DFT results

1. triclinic Ba2Fe5Ge4 (P-1): r2SCAN average atomic basin volume of barium from Bader analysis 28.1 Å^3, average atomic basin volume of iron from Bader analysis 13.9 Å^3, average atomic basin volume of germanium from Bader analysis 25.3 Å^3
2. tetragonal CaMg4Zn2 (P42/mnm): r2SCAN E_f -0.12 eV/atom
3. SrCrF6 (C2/m): r²SCAN+U band gap pressure coefficient -11.8 meV/GPa, calculated V(dE_g/dV) 0.80 eV, calculated a_V (lowest direct gap) 0.80 eV, logarithmic volume derivative of the magnetic moment 0.08, incompressibility K 67.9 GPa
4. C18H34MnN4O14 (P-1): r²SCAN+rVV10 J_s 0.093 T
5. orthorhombic Mn3Fe (Immm): r2SCAN volume-normalized absorption cross section of a small nanosphere in water (400–700 nm) 12 μm²/μm³, volume-normalized absorption cross section of a small nanosphere in water (700–1350 nm) 3.3 μm²/μm³
6. orthorhombic La6YMg2 (Fmmm): r2SCAN logarithmic volume derivative of the magnetic moment 5.17, incompressibility K 24.7 GPa
7. tetragonal CaLa3Mg2 (P4/mmm): r2SCAN (remark: metallic, and in good metals electrons carry most of the heat) electronic thermal conductivity at 300 K from the Wiedemann–Franz law (PBEsol) 13 W m⁻¹ K⁻¹, bulk modulus divided by modulus of rigidity 1.53, longitudinal sound velocity 3.59 km/s, speed of sound (transverse waves) 2.12 km/s, mean acoustic wave velocity 2.35 km/s, Debye temp. 215 K, minimum phonon thermal conductivity 0.41 W m⁻¹ K⁻¹
8. orthorhombic SnS (Fddd): r²SCAN+rVV10 shifted to the HSE06 gap calculated onset energy in excess of the band gap E_g 0.54 eV, energy at which direct absorption first reaches 10 per micrometre 1.66 eV, 589 nm absorption coefficient due to k-conserving transitions 24 per μm, ideal PCE at 0.5 μm absorber thickness (direct transitions only) 10.3 %
9. tetragonal La2Rh3AgSn4 (P-4m2): r2SCAN average atomic basin volume of lanthanum from Bader analysis 23.2 Å^3, average atomic basin volume of rhodium from Bader analysis 23.2 Å^3, average atomic basin volume of silver from Bader analysis 21.0 Å^3, average atomic basin volume of tin from Bader analysis 22.0 Å^3
10. tetragonal PdPt3 (I4/mmm): r2SCAN volume-normalized absorption cross section of a small nanosphere in water (400–700 nm) 11 μm²/μm³, volume-normalized absorption cross section of a small nanosphere in water (700–1350 nm) 2.1 μm²/μm³
11. orthorhombic Cs2LiTiCl6 (Immm): r²SCAN+U+rVV10 absolute value of eQV_zz/h at the lithium nucleus 0.018 MHz, highest nuclear quadrupole resonance frequency of lithium 0.009 MHz, zz component of the Ti electric-field-gradient tensor in its principal axis system 8.86 ×10²¹ V/m², EFG asymmetry parameter η at the Ti site 0.11, absolute value of eQV_zz/h at the titanium nucleus 52.9 MHz, highest nuclear quadrupole resonance frequency of titanium 11.3 MHz
12. monoclinic Mn3Be2Si4 (C2/c): r2SCAN ρλ figure of merit along the worst transport axis 172 ×10⁻¹⁶ Ω m², spin polarization of the current -100 %
13. Na2LiAsS4 (I-42m): r²SCAN shifted to the HSE06 gap n_⊥c (λ = 589 nm) 2.23, refractive index along the c axis at 589 nm 2.33
14. monoclinic WNi4Pt3 (C2/m): r2SCAN average atomic basin volume of tungsten from Bader analysis 13.0 Å^3, average atomic basin volume of nickel from Bader analysis 10.2 Å^3, average atomic basin volume of platinum from Bader analysis 16.5 Å^3
15. monoclinic InSnBr2F (P21/m): r²SCAN+rVV10 nearest-neighbour bond length d(Sn–F) 2.06 Å, nearest-neighbour bond length d(In–F) 2.71 Å, nearest-neighbour bond length d(Sn–Br) 2.90 Å
16. tetragonal NbSiO4 (I41/amd): r2SCAN bulk modulus divided by modulus of rigidity 2.51, longitudinal sound velocity 8.34 km/s, speed of sound (transverse waves) 4.25 km/s, mean acoustic wave velocity 4.77 km/s, Debye temp. 645 K, minimum phonon thermal conductivity 1.9 W m⁻¹ K⁻¹